Calculated properties

- hydroxylated α-Al₂O₃(0001) (5.1 terminal OH/nm², 5.1 bridging OH/nm²), O atom (bonded to H and C, and to Al of the surface; donating an H bond to O) of intact adsorbed MeOH, adsorption density 0.73 nm⁻²: HSE06 ΔSCF on r²SCAN+rVV10 geometries (remark: a bond of the surface opens) O 1s binding energy (referenced to the vacuum level of the adsorbate-free surface, calibrated to one measured line) 540.18 eV, ΔBE(O 1s) vs. the substrate peak 3.69 eV
- non-crystalline Ga-Zn oxide of metal composition Ga:Zn = 2:1, O atom (bonded to 3 Ga at 1.87 to 1.88 Å), defect-free, melt-quenched sample 3: LAK on r²SCAN geometries (remark: such values missed their lab check; a learned potential made the glass) C_Q (e²qQ/h) of ¹⁷O 4.75 MHz
- antipolar orthorhombic (Pbca) Hf0.75Zr0.25O2 with Sr on 6.25% of the cation sites and compensating vacancies on 3.12% of the O sites, stress-free, one quasi-random Hf23Zr7Sr2O62 cell: r²SCAN+rVV10 effective CN of O 3.3, average length of bonds to O 2.131 Å
- single Pt adatom at an A step (with a square microfacet) of Au(111): transition-state theory on r²SCAN+rVV10 (remark: this method missed its lab check on barriers; the prefactor is assumed, and may be tenfold off; only a scale, as the barrier is under 3 kT) rate constant k(25 °C) per path for descent of the step by the exchange mechanism 7.9e+11 s⁻¹, rate constant k(100 °C) per path for descent of the step by the exchange mechanism 9.1e+11 s⁻¹, rate constant k(250 °C) per path for descent of the step by the exchange mechanism 1.1e+12 s⁻¹, rate constant k(400 °C) per path for descent of the step by the exchange mechanism 1.2e+12 s⁻¹
- clean In₀.₅Ga₀.₅As(110) surface, etch step *AsH2 + *AsH → *As + AsH3(g) (AsH3 forming from AsH2 and a neighbouring AsH; once the site has reacted with 3 HCl), 1.46 nm² supercell: r²SCAN+rVV10 (remark: its k-points omit Γ, so the gap may be too wide; the alloy is an ordered stand-in; the saddle covers only a later part of the step) calculated electronic band gap of the thin slab in the transition structure, with surface states included 1.64 eV
- h-boron nitride, oxygen-on-nitrogen substitution neighboring a boron monovacancy (ON–VB), at the measured lattice, charge -1, C2v symmetry, atom: the defect's O, with 2 B as neighbours: HSE06 hybrid DFT Einstein frequency along the stiffest axis (all other atoms fixed) 997 1/cm
- Ag (silver) in Fm3̄m, Bi solute atom at an Ag lattice site, coherent TB on (111),, ΔE = E(site) − E(bulk site): r²SCAN (VASP) (remark: not checked against measurements) E_seg (hexagonal stacking, 0.0 Å from the fault midplane) -0.028 eV, segregation energy in a cubic-stacked layer 2.4 Å from the fault centre -0.016 eV, segregation energy in a cubic-stacked layer 4.8 Å from the fault centre -0.001 eV
- clean (111) surface of iridium, surface Ir atom (bonded to 9 Ir, and to C and 2 Co of the adsorbate; level with the adsorbate-free surface's top heavy atom) beside reacted dicobalt hexacarbonyl tert-butylacetylene (split into C10H9Co2O4 (on Ir), 2 × CO (on Ir) and H (on Ir)), adsorption density 0.63 nm⁻²: r²SCAN on r²SCAN+rVV10 geometries (remark: other products may be lower) ground-state q_Bader(Ir) -0.14 e, Bader charge of Ir with the core hole (hole charge included) -0.29 e
- aqueous cleavage of the Si-C bond of SiF3-CH2SiH3 (a cluster model of SiC or SiCO) by F⁻ with NH4⁺, associative route in 1 M pre-associated etchant with 3 extra explicit solvent waters: r²SCAN-D4/SMD//B3LYP-D4 (remark: this method missed its lab check; the change with temperature is unreliable) log10 of the Eyring rate constant per bond (s⁻¹) at 80 °C and 1 M preassociated etchant -3.5
- Ge(100)-(2×1), with one H on each dimer atom, reaction Ge-H* + GaMe3 → Ge-Me* + GaHMe2 (ligand's swap with surface hydrogen), 1.28 nm² cell: transition-state theory on r²SCAN+rVV10 (remark: not checked against measurements) log10 of the rate coefficient in s⁻¹ for crossing the barrier out of the adsorbed state at 300 °C 1.7, log10 of the rate coefficient in s⁻¹ for crossing the barrier out of the adsorbed state at 400 °C 3.2
- H_i defect in amorphous In-Sn oxide, cation ratio In:Sn = 5:1: HISS (remark: a learned potential made the glass; not checked against measurements) std. dev. over sites of the lowest single-hop barrier for the proton to move to another O, charge +1 0.20 eV
- Ni-for-Ti substitution at the (131) twin interface in TiSi₂ with the C54 structure, Γ = 1/0.73 atoms/nm², orthorhombic axes labelled so that a < b < c: RPBE (remark: not checked against measurements) E_seg at the most stable segregation site, relative to a substitutional site in bulk TiSi₂ (negative if bound) -0.72 eV
- TaAl₃ (tantalum trialuminide) in I4/mmm, D0₂₂, uniaxial tension along [101], other stresses relaxed: r2SCAN meta-GGA elastic strain energy per atom under a tensile strain of 15% 197.9 meV per atom, elastic strain energy per atom under a tensile strain of 17.5% 246.6 meV per atom, elastic strain energy per atom under a tensile strain of 20% 292.9 meV per atom
- NH₃ adlayer on Al-terminated Ni₂Al₃(101̄1), 1.21 nm² surface supercell: harmonic free energies on RPBE//rev-vdW-DF2 (remark: not checked against measurements; rough, and ignores reactions) equilibrium surface coverage at 200 °C under 10 Pa of NH₃ 0.0 per nm², equilibrium surface coverage at 300 °C under 10 Pa of NH₃ 0.0 per nm², equilibrium surface coverage at 400 °C under 10 Pa of NH₃ 0.0 per nm²
- magnesium at the coherent interface between copper (111) and bilayer hexagonal BN, site of lowest segregation energy, one solute atom per 0.66 nm², near-coincidence match of 1:1 surface cells, in-plane rotation 0°, misfit accommodated by straining BN 0.7% and 0.7%: r²SCAN+rVV10 (remark: an idealized interface, with no sites tried inside the BN) d_min(Mg-N) at the Mg solute 2.53 Å, d_min(Mg-Cu) at the Mg solute 2.62 Å, d_min(Mg-B) at the Mg solute 3.02 Å, Q_Bader(Mg solute) 1.57 e, V_Voronoi of the Mg solute 15.2 Å3
- non-crystalline In-Zn oxide of metal composition In:Zn = 1:1, O atom (bonded to 3 In and 1 Zn; 2.97 Å from the defect) at an O vacancy holding one H (charge +1; as H on metal; the missing O was bonded to 3 In; nearest metals In at 1.9 Å, In at 2.3 Å, In at 2.6 Å, Zn at 3.3 Å and Zn at 3.3 Å): LAK on r²SCAN geometries (remark: such values missed their lab check; a learned potential made the glass; includes a lasting rearrangement of the glass) C_Q (e²qQ/h) of ¹⁷O 1.33 MHz
- hydroxylated (101) face of α-cristobalite SiO₂ with 4.9 OH nm⁻² present as single silanols, band of the Si-O stretch of OH bonded to Si (mixed with the bend of OH bonded to Si; motion of the slab's own bonds; 6 modes per cell) at the reacting site before the step O-H* + HfCp2Me2 → O-Hf(C5H5)2Me* + CH4, 1.6 nm² supercell: DFT (PBEsol) d_avg of the bonds involved in the stretching mode 1.641 Å
- Si vacancy with added H near the interface of nitrided SiO2 on 4H-SiC(11-20), 2.2 Å from interface 1, 4H-SiC side: HISS (remark: one site in one model; the defect moves or rebonds away from this site; includes a wider rearrangement of the stack; a broken-symmetry spin state; not checked against measurements) energy released on binding a free H atom, with the defect in charge state 0 both before and after 3.77 eV, Eb vs. free H atom (EF = Ev + Eg/2 in 4H-SiC, > 0 if bound) 3.70 eV
- shorted capacitor of polar (Pca21) Hf0.5Zr0.5O2 (001) on Ti-ended TiN(111) and under Pd(111), 8 cation planes thick, ordered alloy, rock-salt TiN and fcc Pd strained to fit the film, abrupt single-domain model, polarization counted from cubic fluorite: RPBE on r²SCAN+rVV10 geometries (remark: not checked against measurements; the top electrode is strained by up to 5.4%) ΔΦBn (mean of top and bottom interfaces, up minus down polarization) 0.97 eV, net energy change on reversing the polarization from down to up -1.96 J m-2
- the gas-phase dissociative electron attachment e⁻ + FeBr2(CO)2 → FeBr(CO)2⁻ + Br: CCSD(T)//ωB97X-D3(BJ) (remark: not checked against measurements; a large triples correction) thermochemical threshold at 0 K 0.60 eV
- amorphous mixed oxide of indium, gallium and zinc in the atomic proportions 2:3:1, In atom (bonded to 6 O at 2.07 to 2.40 Å), defect-free, melt-quenched sample 3: r²SCAN with semicore states (remark: such values missed their lab check, which had only other elements; a learned potential made the glass) C_Q(¹¹⁵In) -265 MHz
- free-standing (001) slab of polar orthorhombic (Pca21) ZrO₂ with 6 cation layers, c as the polar axis, (1×2) cell, adsorbates: 2 OH⁻ (positive face) and 2 H⁺ (negative face), defects per 53 Å² cell: 2 Sc_Zr and 1 V_O, dopant site: outermost cation layer at the negative polar face: r²SCAN+rVV10 (remark: not checked against measurements; sensitive to the arrangement of H) change in vacuum-level offset upon doping (positive-polarization face minus negative-polarization face) 0.04 eV
- interstitial H atom near the interface of a SiO₂ layer on Si(111), z = 0.8 Å into a-SiO₂ (z = 0 at interface 2), nearest bonded atoms 1 O at q = +1 and 1 Si at q = -1: HISS (remark: one site in one model; its rebonding leaves an atom further out short of a bond; the same calculation in HSE06 missed its lab check) effective correlation energy U_eff at charge state 0 0.14 eV
- gas-phase dissociative electron attachment e⁻ + Te(NH2)(NHtBu) → Te(NHtBu)⁻ + NH2: PBE0-D3(BJ)//ωB97X-D3(BJ) (remark: not checked against measurements) thermochemical threshold at 0 K 0.67 eV